Computed values

According to PBEsol on r²SCAN+rVV10 geometries, a theta-Al2O3 (100) slab model (space group C2/m, 6 cation layers, no substrate) (indexed with a = 11.8 Å, b = 2.9 Å, c = 5.6 Å, (2×1) slab, each surface with 3 adsorbed H2O per 33 Å²) (remark: not checked against measurements) has a total energy minus the energies of α-phase bulk (corundum, R-3c) and isolated H2O at 0 K of 23.7 meV per cation and an energy of the crystal that it was cut from relative to the bulk α (corundum, R-3c) phase of 94.7 meV per cation.